First-principles data

monoclinic HfO2 [P2_1/c, #14], Br substitutional on O, lowest formation energy configuration for each q | r2SCAN meta-GGA (remark: the supercell may bias an open shell's anisotropy; not checked against measurements) | algebraically smallest eigenvalue of Pij, the elastic dipole tensor, in the 0 charge state (positive if the crystal expands) 4.6 eV | intermediate eigenvalue of the elastic dipole tensor in charge state 0 (positive for lattice expansion) 10.8 eV | elastic dipole tensor, max. principal value (q = 0, > 0 for expansion) 26.9 eV
tetragonal rutile SnO2, pair made of a F substitutional on O and a vacant Sn site, lowest formation energy configuration for each q | DD-r2SCAN (remark: not checked against measurements) | lowest principal elastic dipole moment at charge -3 and EF = Ev (positive sign: defect expands the lattice) 7.4 eV | elastic dipole tensor, middle principal component, q = -3, EF at VBM, positive if the defect expands the lattice 10.7 eV | maximum eigenvalue of the elastic dipole tensor Pij for q = -3 and EF = E_VBM (positive = expansive) 15.2 eV